| Compound | Symmetry | Case | Functional | Result |
|---|---|---|---|---|
| 1T-VSe2 | P-3m1, no. 164 | +2% strain along the [0001] axis, no transverse cell relaxation | DFT-LDA | density of states within about 0.2 eV of the Fermi level 0.739 states/eV per atom; mean Fermi velocity 3.290 10⁵ m/s; largest spin moment on one atom 0.000 μB |
| Pt5Pb | Cmmm, no. 65 | - | HSE06 hybrid DFT | volume 16.4 Å³ per atom |